Simulation summary

With r²SCAN with spin–orbit coupling, we obtain for K2O12TiW3 [R-3m, #166] a r2SCAN gap with the coupling of 2.80 eV.
With DFT-r2SCAN, we obtain for BNi3Zn [Pmma, #51] a quadrupole coupling size (B) of 0.523 MHz and a highest NQR line (B) of 0.293 MHz.
Calculations on Ba2GaLaS5 [P-1, #2] with r²SCAN+rVV10 yield an elastic constant (C24) of 1.2 GPa, an elastic constant (C25) of -1.0 GPa, an elastic constant (C26) of 2.4 GPa, an elastic constant (C34) of 3.1 GPa, an elastic constant (C35) of 1.1 GPa and an elastic constant (C36) of 4.6 GPa.
With r²SCAN+rVV10, we obtain for GaHoI6Rb2 [R-3, #148] a distance to the next valence band of 0.64 eV.
Calculations on Co14IrPt [P4/mmm, #123] with DFT-r2SCAN yield a site moments (Ir) of 0.76 μB and a site moments (Pt) of 0.39 μB.
With DFT-r2SCAN, we obtain for F9K3LiZn2 [P-3m1, #164] an electrons per atom (filled shells, K 3p) of 6.0, a band centre from the Fermi level (filled shells, K 3p) of -9.90 eV, an electrons per atom (filled shells, Zn 3d) of 9.8, a band centre from the Fermi level (filled shells, Zn 3d) of -4.07 eV, an electrons per atom (filled shells, F 2p) of 5.8 and a band centre from the Fermi level (filled shells, F 2p) of -1.99 eV.
Calculations on Ag2Br9Cs3Sr [P-3m1, #164] with r²SCAN+rVV10 yield a field gradient Vzz (Ag) of -0.55 ×10²¹ V/m², a field gradient's asymmetry (Ag) of 0.00, a field gradient Vzz (Sr) of -1.87 ×10²¹ V/m², a field gradient's asymmetry (Sr) of 0.00, a quadrupole coupling size (Sr) of 13.8 MHz and a highest NQR line (Sr) of 2.29 MHz.
With r²SCAN+rVV10 shifted to the HSE06 gap, we obtain for Cu2InAlTe4 [I-42m] a refractive index at long wavelengths of 3.01, an electronic permittivity of 9.04, a refractive index at 589 nm of 3.47, a birefringence at long wavelengths of 0.077, a birefringence at 589 nm of 0.095 and an onset of direct absorption at 1 per μm of 1.25 eV.
Calculations on As4Mn [C2/m, #12] with DFT-r2SCAN yield an electrons per atom (filled shells, Mn 3d) of 5.5, a band centre from the Fermi level (filled shells, Mn 3d) of -3.46 eV, an electrons per atom (filled shells, As 4s) of 1.7, a band centre from the Fermi level (filled shells, As 4s) of -11.46 eV, an electrons per atom (filled shells, As 4p) of 3.4 and a band centre from the Fermi level (filled shells, As 4p) of -3.96 eV.
With DFT-r2SCAN, we obtain for Rh6Si4Sr [P-6m2, #187] an interband ε2 (3 eV) of 13 and an interband ε2 (5 eV) of 7.9.
Calculations on Cl6OSTi [P-1, #2] with DFT-HSE06 yield a calculated band gap of 3.63 eV.
With r²SCAN+rVV10, we obtain for AsCdI3Zn2 [Pm, #6] an electron mass (along b) of 0.16 m_e, an electron mass (along c) of 0.16 m_e and an electron mass (along a) of 0.22 m_e.